DFT results

At the DFT-PBEsol level, the B step (close-packed, with a triangular microfacet) on the Ti-ended (111) surface of TiN in Fm-3m (unreconstructed, one layer high, from the vicinal (332) surface with terraces 13.8 Å wide, lowest-energy edge termination in PBEsol at midway chemical potentials, whose least coordinated atom is Ti with 3 neighbours, with 0.67 more N atoms per period than the crystal and its terraces would have) shows a lowering of the step energy by relaxation (per period) of 382 meV, a number of missing neighbours per period (within 2.53 Å, beyond the terraces') of 0.00, a step period of 2.98 Å and a step height of 2.43 Å. According to DFT-PBEsol, the step running along the [1-12] direction on the (110) facet of rhodium metal in Fm-3m, no. 225 (vicinal model: unreconstructed (11 9 -1), single-height steps, terrace width = 10.9 Å) has a lowering of the step energy by relaxation (per period) of 26 meV, a number of missing neighbours per period (within 3.20 Å, beyond the terraces') of 1, a step period of 4.62 Å and a step height of 1.33 Å.